First-principles data

| Crystal | Case | Functional | Remark | Quadrupole coupling C_Q of ¹⁷O [MHz] |
|---|---|---|---|---|
| InGaZnO₄ quenched into the amorphous state at 270 K ps⁻¹ | O atom (bonded to 1 In and 2 Ga; 3.39 Å from the defect) at interstitial H (charge -1; as a hydroxyl; nearest metals Zn at 2.1 Å, Ga at 2.3 Å, Ga at 2.5 Å, In at 2.9 Å and In at 3.2 Å) | LAK on r2SCAN geometries | such values missed their lab check; a learned potential made the glass; metals trap two of the electrons, and in HSE06 such forms are almost never as stable as charge +1; includes a lasting rearrangement of the glass | 6.06 |